A Zn atom (bonded to 4 O; 3.76 Å from the defect) at an O vacancy holding two H (charge +2; as one H on metal and a hydroxyl; the missing O was bonded to 3 In and 1 Ga; nearest metals In at 2.1 Å, In at 2.2 Å, Ga at 2.3 Å, In at 2.4 Å and Ga at 3.4 Å) in InGaZnO4 with an amorphous structure was studied in HSE06 on r2SCAN geometries (remark: such values missed their lab check; a learned potential made the glass), where its ⁶⁷Zn C_Q equals 23.2 MHz.